Measurements on BaAl4 (I4/mmm) find a density of 3.54 g/cm³ (X-ray density) and a = 4.53 Å (tetragonal). We ran DFT (PBEsol) on tetragonal BaAl4 (I4/mmm) and found that its ρ is 3.554 g cm⁻³, its ⟨d_NN⟩ is 2.834 angstrom, its length of lattice vector a is 4.519 angstrom, its c-axis length is 11.22 angstrom and its mean bond length between the Ba site and its 16 nearest neighbours is 3.531 angstrom. As measured, unstrained ZnSe (F-43m) has a density of 5.26 g/cm³ (300 K). We ran DFT (PBEsol) on zinc-blende ZnSe (F-43m) (-2.4% uniaxial strain along [001]) and found that its ρ is 5.404 g cm⁻³, its ⟨d_NN⟩ is 2.434 angstrom, its smallest first-neighbour distance of zinc is 2.434 angstrom, its longest Zn–neighbour distance in the first coordination sphere is 2.434 angstrom and its strain averaged over the two transverse directions is 0.919 %.